Calculated properties

lanthanum telluride (La8Te) (P-62m, No. 189), under biaxial strain of +3% in the (11-20) plane | rev-vdW-DF2 | density of states N(E) averaged over approximately EF ± 0.2 eV 1.399 states/eV per atom
ordered Hf0.5Ti0.5N (P-3m1, No. 164) | DFT (PBEsol) | density of states N(E) averaged over approximately EF ± 0.2 eV 0.423 states/eV per atom | average Fermi velocity 4.070 10⁵ m/s
Fe2Co (R32), -2.25% biaxial strain in the (0001) plane, other dimensions held | DFT-LDA | density of states N(E) averaged over approximately EF ± 0.2 eV 1.317 states/eV per atom
tin niobium telluride (SnNb2Te6), two-dimensional (2D) nanosheet | DFT (PBEsol) (remark: doubtful) | density of states N(E) averaged over approximately EF ± 0.2 eV 0.495 states/eV per atom